{"formula": "orthorhombic ordered Zr0.5Ti0.5TaN2", "sg": "Pmm2", "case": "Nb-for-Zr substitution, under -1% of biaxial strain in the (001) plane (on the ordered crystal's own axes), 1 in 4", "xc": "TPSS", "near-Fermi-level density of states (DOS, window half-width ≈ 0.4 eV) [states/eV per atom]": 0.343}
{"formula": "NiGe", "sg": "P6/mmm", "case": "(10-10) surface, 5.7 Å film", "xc": "PBEsol", "remark": "doubtful: the k-mesh, or the interpolation on it, may be too coarse", "near-Fermi-level density of states (DOS, window half-width ≈ 0.2 eV) [states/eV per atom]": 0.628}
{"formula": "trigonal silver aluminum sulfide", "sg": "P3m1", "case": "Se-for-S substitution (4-fold site), 5.56% Se", "xc": "HSE06", "lattice constant a [angstrom]": 3.531, "unit-cell edge length c [angstrom]": 6.876, "average distance from the impurity site to the 4 nearest atoms [angstrom]": 2.487, "per-atom volume change ΔV/V_0 [%]": 0.929}
{"formula": "orthorhombic Pb2SnS3", "sg": "Imm2", "case": "(010) surface, 8.8 Å film", "xc": "PBEsol", "surface energy [J/m²]": 0.28}
{"formula": "ordered Ta0.5Nb0.5W0.5Mo0.5", "case": "(110) surface slab, about 9 Å thick, with Co for the outermost Mo", "xc": "r2SCAN", "work function Φ [eV]": 4.44}
{"formula": "HfZrTaSi6", "sg": "P2", "case": "neutral Hf-on-Ta antisite, 36-atom cell, from the pure elements", "xc": "HSE06", "remark": "doubtful: it includes the strain energy of another functional's geometry", "ΔE_f [eV]": 0.19}
{"formula": "tetragonal Ca5Pd4Ag", "sg": "P4/mmm", "xc": "HISS", "near-Fermi-level density of states (DOS, window half-width ≈ 0.2 eV) [states/eV per atom]": 0.281}
{"formula": "trigonal PtNiAl3", "sg": "P3m1", "case": "neutral vacant Al site (site 1 of 9), 45-atom cell, from the pure elements", "xc": "SCAN+rVV10", "remark": "doubtful: it includes the strain energy of another functional's geometry", "ΔE_f [eV]": 3.73}
{"formula": "rhombohedral WPt5", "sg": "R32", "xc": "LDA", "near-Fermi-level density of states (DOS, window half-width ≈ 0.2 eV) [states/eV per atom]": 0.884}
{"formula": "tetragonal Ti4FeRh", "sg": "P4/mmm", "case": "(110) surface, 8.5 Å film", "xc": "r2SCAN+rVV10", "near-Fermi-level density of states (DOS, window half-width ≈ 0.2 eV) [states/eV per atom]": 0.982}
{"formula": "monoclinic YSc2GaN4", "sg": "Pm", "case": "Ti-for-Sc substitution (site 2 of 2), 1 in 8", "xc": "r2SCAN+rVV10", "ΔE_sub [eV]": 1.13}
{"formula": "tetragonal Cu2GaAsSe4", "sg": "I-42m", "case": "(100) surface, 5.7 Å film", "xc": "r2SCAN", "electron affinity (EA) [eV]": 5.73}
{"formula": "triclinic Hf7PdN8", "sg": "P1", "case": "middle pair", "xc": "PET-OMat-S (machine-learned potential)", "remark": "doubtful: a label or description may not fit the structure that was computed", "pair interaction energy (negative = attractive) [eV]": -0.374}
{"formula": "monoclinic Na4FeO3", "sg": "Cc", "case": "neutral vacant Na site (site 4 of 4), 32-atom cell, from the pure elements", "xc": "HSE06", "remark": "doubtful: it includes the strain energy of another functional's geometry", "ΔE_f [eV]": 2.10}
{"formula": "orthorhombic CaRu2CP", "sg": "Cmcm", "case": "(100) surface, 5.7 Å film", "xc": "r2SCAN", "mean nearest-neighbour distance [angstrom]": 2.096, "slab thickness between the outermost nuclei [angstrom]": 3.925, "closest atom–atom distance [angstrom]": 1.815}
{"formula": "orthorhombic Ru4Ni", "sg": "Immm", "case": "(001) surface, 6.5 Å film", "xc": "HSE06", "near-Fermi-level density of states (DOS, window half-width ≈ 0.2 eV) [states/eV per atom]": 0.637}
{"formula": "hexagonal RbY2TlS4", "sg": "P-6m2", "xc": "HSE06", "lattice constant a [angstrom]": 4.037, "unit-cell edge length c [angstrom]": 15.18, "crystallographic density D_x [g/cm³]": 4.619, "mean nearest-neighbour distance [angstrom]": 2.891, "closest atom–atom distance [angstrom]": 2.757}
{"formula": "tetragonal IrCo2Ni2Al5", "sg": "P4mm", "xc": "PET-OMat-S (machine-learned potential)", "remark": "without LO-TO splitting", "highest-frequency Γ mode without LO–TO splitting [1/cm]": 410}
{"formula": "monoclinic NbVMo8Si6", "sg": "C2", "xc": "r2SCAN", "lattice constant a [angstrom]": 10.82, "lattice constant b [angstrom]": 9.657, "unit-cell edge length c [angstrom]": 4.872}
{"formula": "triclinic Sn3SbBi3", "sg": "P-1", "case": "neutral Bi interstitial, 28-atom cell", "xc": "PBEsol", "largest displacement magnitude among host-lattice atoms [angstrom]": 2.237}
{"formula": "L21 HfCu2Al", "case": "Ag-for-Cu substitution, 1 in 16", "xc": "SOGGA", "near-Fermi-level density of states (DOS, window half-width ≈ 0.4 eV) [states/eV per atom]": 0.296}
{"formula": "CeSF", "sg": "P4/nmm", "xc": "MS-PBEl", "calculated band-gap energy [eV]": 0.00, "experiment": "optical gap = 2.3 eV (tetragonal, PbFCl type, diffuse reflectance)"}
{"formula": "tetragonal Y5Pd4Ga", "sg": "P4/mmm", "case": "(110) surface, 4.9 Å film", "xc": "HSE06", "near-Fermi-level density of states (DOS, window half-width ≈ 0.2 eV) [states/eV per atom]": 0.564}
{"formula": "rock-salt TiC", "sg": "Fm-3m", "case": "Si substituting for C, 1 in 27", "xc": "HSE06", "near-Fermi-level density of states (DOS, window half-width ≈ 0.4 eV) [states/eV per atom]": 0.106}
{"formula": "2H-gallium arsenide", "case": "Hf-for-Ga substitution, 12.5% Hf", "xc": "PBEsol", "calculated widest band gap in the vicinity of the Fermi level [eV]": 0.706, "calculated energy gap between occupied and unoccupied states [eV]": 0.000, "experiment": "GaAs (phase not stated): band gap = 1.43 eV (low-temperature grown)"}
{"formula": "anti-CdCl2-type cesium oxide", "xc": "PBE0@PBE", "calculated band-gap energy [eV]": 2.97, "experiment": "band gap = 2.0 eV (n-type)"}
{"formula": "InAlPSb", "sg": "P3m1", "xc": "PET-OMAD-S (machine-learned potential)", "ΔE_f [eV atom⁻¹]": -0.16}
{"formula": "hexagonal YbFe2", "sg": "P63/mmc", "case": "(10-10) surface, 4.3 Å film", "xc": "r2SCAN", "remark": "doubtful: it includes the strain energy of another functional's geometry", "surface energy [J/m²]": 0.70}
{"formula": "A15 trimolybdenum silicide", "sg": "Pm-3n", "case": "Pb-for-Mo substitution, 1 in 24", "xc": "SCAN", "remark": "doubtful: the average over energy may be far from the value at the Fermi level itself, and can even change the other way", "near-Fermi-level density of states (DOS, window half-width ≈ 0.4 eV) [states/eV per atom]": 0.509}
{"formula": "VCo3Ni4", "sg": "I4/mmm", "case": "(100) surface, 3.4 Å film", "xc": "PBEsol", "net spin moment [μ_B/atom]": 0.60}
{"formula": "Ni3GeSi2", "sg": "P21/m", "case": "(100) surface, 11.4 Å film", "xc": "r2SCAN+rVV10", "calculated band-gap energy [eV]": 0.00}
{"formula": "monoclinic Pd3CuAgSb", "sg": "Pm", "xc": "PBEsol", "volume [A^3/atom]": 15.4}